* Fe in Fm-3m, No. 225, (111) facet, slab thickness = 7.9 Å: DFT-PBEsol (remark: doubtful) mean nearest-neighbour distance 2.333 angstrom, distance between the top and bottom atomic planes of the slab 5.772 angstrom, shortest interatomic contact 2.333 angstrom
* CsCl-type KI, (110) facet, slab thickness = 9.2 Å: DFT-PBE mean nearest-neighbour distance 3.710 angstrom, distance between the top and bottom atomic planes of the slab 6.187 angstrom, shortest interatomic contact 3.654 angstrom
* SrBiS2F in P4/nmm, No. 129, sheet, 2-layer stack: r²SCAN+D3(BJ) mean nearest-neighbour distance 2.552 angstrom, thickness d from the bottommost to the topmost atom 24.70 angstrom, mean interlayer spacing ⟨d⟩ 13.94 angstrom
* orthorhombic ZnGeN2, (010) facet, slab thickness = 6.4 Å: DFT-PBEsol mean nearest-neighbour distance 1.843 angstrom, distance between the top and bottom atomic planes of the slab 5.189 angstrom, shortest interatomic contact 1.762 angstrom
* Mg4ZnO5 in C2/m, No. 12, (100) facet, slab thickness = 12.9 Å: DFT (r2SCAN) mean nearest-neighbour distance 1.994 angstrom, distance between the top and bottom atomic planes of the slab 11.91 angstrom, shortest interatomic contact 1.859 angstrom
* L10 NiPt in P4/mmm, (110) surface, 7.7 Å film: DFT-PBE mean nearest-neighbour distance 2.592 angstrom, distance between the top and bottom atomic planes of the slab 5.704 angstrom, shortest interatomic contact 2.579 angstrom
* Pt2GeSi in Pmma, No. 51, (100) facet, slab thickness = 4.9 Å: DFT-PBEsol mean nearest-neighbour distance 2.449 angstrom, distance between the top and bottom atomic planes of the slab 2.551 angstrom, shortest interatomic contact 2.431 angstrom
* VReSi4, (100) film, ~8 Å slab cut parallel to {001} of the tetragonal parent structure, with Ga occupying the outermost Si sites: DFT-PBEsol mean nearest-neighbour distance 2.547 angstrom, thickness d from the bottommost to the topmost atom 6.583 angstrom, shortest interatomic distance between a substituted site and the remainder of the film 2.607 angstrom
* CrSi2 in I4/mmm, No. 139, (110) facet, slab thickness = 6.5 Å: DFT-PBE (remark: doubtful) mean nearest-neighbour distance 2.434 angstrom, distance between the top and bottom atomic planes of the slab 4.413 angstrom, shortest interatomic contact 2.408 angstrom
* SnCuO2 in P4mm, No. 99, sheet, 2-layer stack: PBE+D3(BJ) mean nearest-neighbour distance 2.023 angstrom, thickness d from the bottommost to the topmost atom 5.936 angstrom, mean interlayer spacing ⟨d⟩ 4.381 angstrom
* GaBi in P4/nmm, (001) surface, 18.8 Å film: DFT-PBEsol mean nearest-neighbour distance 2.916 angstrom, distance between the top and bottom atomic planes of the slab 17.59 angstrom, shortest interatomic contact 2.867 angstrom
* hcp Y in P6_3/mmc, No. 194, (10-10) facet, slab thickness = 15.6 Å: DFT (r2SCAN) mean nearest-neighbour distance 3.513 angstrom, distance between the top and bottom atomic planes of the slab 13.60 angstrom, shortest interatomic contact 3.451 angstrom
* NbPS in Immm, No. 71, (001) facet, slab thickness = 11.9 Å: DFT-PBEsol mean nearest-neighbour distance 2.436 angstrom, distance between the top and bottom atomic planes of the slab 10.62 angstrom, shortest interatomic contact 2.245 angstrom
* HfZrO4 in P2_1/c, No. 14, (001) facet, slab thickness = 10.7 Å: DFT (LDA) mean nearest-neighbour distance 1.999 angstrom, distance between the top and bottom atomic planes of the slab 9.484 angstrom, shortest interatomic contact 1.947 angstrom
* CoAl, (110) film, about 10 Å thick, with Ga for the outermost Al: DFT-PBE mean nearest-neighbour distance 2.443 angstrom, thickness d from the bottommost to the topmost atom 8.426 angstrom, shortest interatomic distance between a substituted site and the remainder of the film 2.483 angstrom
* Sb2STe2 in R3m, sheet, 3 layers: PBE+D3(BJ) mean nearest-neighbour distance 2.900 angstrom, thickness d from the bottommost to the topmost atom 26.42 angstrom, mean interlayer spacing ⟨d⟩ 9.650 angstrom
* Mg3ZnS4 in R-3m, No. 166, (11-20) facet, slab thickness = 5.5 Å: DFT-PBEsol mean nearest-neighbour distance 2.474 angstrom, distance between the top and bottom atomic planes of the slab 3.721 angstrom, shortest interatomic contact 2.406 angstrom
* Ni2B in I4/mcm, No. 140, (101) facet, slab thickness = 4.8 Å: DFT-PBEsol mean nearest-neighbour distance 2.032 angstrom, distance between the top and bottom atomic planes of the slab 3.498 angstrom, shortest interatomic contact 2.027 angstrom
* Cs2LiCl3 in Cmcm, No. 63, (110) facet, slab thickness = 4.2 Å: DFT-PBE mean nearest-neighbour distance 2.615 angstrom, distance between the top and bottom atomic planes of the slab 2.951 angstrom, shortest interatomic contact 2.244 angstrom
* BaCO3 in R3m, (11-20) surface, 10.8 Å film: DFT-PBE mean nearest-neighbour distance 1.589 angstrom, distance between the top and bottom atomic planes of the slab 9.377 angstrom, shortest interatomic contact 1.291 angstrom
* AlCu in R-3m, No. 166, (11-20) facet, slab thickness = 8.2 Å: DFT-PBEsol mean nearest-neighbour distance 2.532 angstrom, distance between the top and bottom atomic planes of the slab 6.999 angstrom, shortest interatomic contact 2.445 angstrom
* Sr2PdO3 in Immm, No. 71, (001) facet, slab thickness = 12.7 Å: DFT (r2SCAN) mean nearest-neighbour distance 2.188 angstrom, distance between the top and bottom atomic planes of the slab 10.51 angstrom, shortest interatomic contact 2.003 angstrom
* stishovite (SiO2) in P4_2/mnm, No. 136, (001) facet, slab thickness = 5.4 Å: DFT-PBEsol mean nearest-neighbour distance 1.675 angstrom, distance between the top and bottom atomic planes of the slab 6.068 angstrom, shortest interatomic contact 1.675 angstrom
* Ta2NbGe4Si2 in C222, (001) surface, 13.4 Å film: DFT-PBEsol mean nearest-neighbour distance 2.612 angstrom, distance between the top and bottom atomic planes of the slab 11.44 angstrom, shortest interatomic contact 2.525 angstrom
* BiYO3 in P3m1, (11-20) surface, 7.5 Å film: DFT-PBE mean nearest-neighbour distance 2.155 angstrom, distance between the top and bottom atomic planes of the slab 6.700 angstrom, shortest interatomic contact 2.086 angstrom
* InI in Cmcm, No. 63, (001) facet, slab thickness = 9.4 Å: DFT-PBEsol mean nearest-neighbour distance 3.162 angstrom, distance between the top and bottom atomic planes of the slab 7.107 angstrom, shortest interatomic contact 3.132 angstrom
* rutile-type ZrO2 in P4_2/mnm, No. 136, (001) facet, slab thickness = 8.1 Å: DFT-PBEsol mean nearest-neighbour distance 1.998 angstrom, distance between the top and bottom atomic planes of the slab 6.407 angstrom, shortest interatomic contact 1.942 angstrom
* rock-salt RbBr in Fm-3m, (110) surface, 14.9 Å film: DFT (r2SCAN) mean nearest-neighbour distance 3.403 angstrom, distance between the top and bottom atomic planes of the slab 12.14 angstrom, shortest interatomic contact 3.372 angstrom
* Pb4SSe2Te in C2/m, No. 12, (100) facet, slab thickness = 21.3 Å: DFT-PBEsol mean nearest-neighbour distance 2.900 angstrom, distance between the top and bottom atomic planes of the slab 20.98 angstrom, shortest interatomic contact 2.710 angstrom
* Hf2PtNiSn2 in R3m, (11-20) surface, 4.4 Å film: DFT-PBEsol mean nearest-neighbour distance 2.517 angstrom, distance between the top and bottom atomic planes of the slab 2.628 angstrom, shortest interatomic contact 2.372 angstrom
* Na4SnS4 in P-42_1c, No. 114, (001) facet, slab thickness = 10.5 Å: DFT-PBE mean nearest-neighbour distance 2.594 angstrom, distance between the top and bottom atomic planes of the slab 9.553 angstrom, shortest interatomic contact 2.404 angstrom
* Mg2Sb2SeS5, sheet: DFT-PBE mean nearest-neighbour distance 2.445 angstrom, thickness d from the bottommost to the topmost atom 3.603 angstrom, lattice constant a 6.511 angstrom, cell length b 11.22 angstrom, mean bond length at the Se site for 3-fold coordination 2.726 angstrom, mean bond length at the S site for 3-fold coordination 2.577 angstrom